Calculated properties

GFN1-xTB (tight binding) gives WMoSe4 [P-6m2] (at 4 GPa) a volume of 18.1 Å³/atom.

GGA-PBE predicts that WGePt [Amm2] has a volume of 16.1 Å³/atom.

r2SCAN meta-GGA gives TlBi [Pm-3m] a density of states within about 0.2 eV of the Fermi level of 0.562 states/eV per atom and a mean Fermi velocity of 11.43 10⁵ m/s.

HSE06 hybrid DFT predicts that a sheet of stannous bromide (SnBr<sub>2</sub>) has an ionization potential of 6.93 eV.

PET-OMat-S (machine-learned potential) gives SiGe [P-3m1] (+1.2% isotropic strain within the (0001) plane) a volume of 22.4 Å³/atom.

GGA-PBE gives TiNbC<sub>2</sub> [P4/mmm] (under 4.5 GPa pressure) (remark: without LO-TO splitting) a highest zone-center phonon of 609 cm-1.

GGA-PBE predicts that Al3B2P2As3 [R3m] (-2% biaxial strain in the (11-20) plane) has an electron effective mass of 0.41 m_e.

B3PW91 predicts that Sn<sub>2</sub>S<sub>3</sub>Te [C2] (under 1 GPa pressure) has a calculated smallest direct gap of 2.532 eV.

GGA-PBEsol predicts that ZnWO3 [R-3c] has a volume of 10.5 Å³/atom.

PBE+SOC gives hexagonal close-packed titanium a density of states within about 0.2 eV of the Fermi level of 1.083 states/eV per atom and a mean Fermi velocity of 2.724 10⁵ m/s.

GGA-PBEsol gives Ga<sub>3</sub>AsSb<sub>2</sub> [I-4m2] a density of 5.493 g/cm³, a mean distance to the nearest neighbour of 2.566 Å, a lattice constant a of 4.229 Å, a lattice constant c of 17.84 Å and a mean distance from the Ga site to its 4 nearest neighbours of 2.586 Å.

GGA-PBE predicts that Zr<sub>2</sub>SiGeO<sub>8</sub> [I-4] has a calculated band gap of 3.98 eV.

r2SCAN meta-GGA gives NbNiV2Si4 [Pmm2] (remark: doubtful: it includes the strain energy of another functional's geometry) a formation energy of -0.31 eV/atom.

GLLB-SC predicts that BaSrHfSnO<sub>6</sub> [F-43m] ([110] axis strained uniaxially by +1.5%) has a calculated smallest direct gap of 6.889 eV.

vdW-DF-C09 gives YHf<sub>2</sub>Zr [P-6m2] (under 1 GPa pressure) a density of states within about 0.2 eV of the Fermi level of 0.901 states/eV per atom and a mean Fermi velocity of 2.714 10⁵ m/s.

GGA-PBE gives AuIn<sub>2</sub>Sb<sub>2</sub> [C2/c] a density of states within about 0.2 eV of the Fermi level of 0.407 states/eV per atom.